First-principles data

When an ultrathin sheet of WSSe (P-3m1) (4L) is calculated with MACE-MPA-0+D3(BJ) (machine-learned potential), the cleavage energy E_cl is 0.48 J m⁻².